First-principles data

Formula; Space group; System; Method; Result
Ca3NbVO8; Cm; -; r2SCAN meta-GGA; volume per atom 14 Å^3/atom
(110) Fe8Si surface; I4/mmm; 10.3 Å film; vdW-DF-cx; vacuum work function 4.6 eV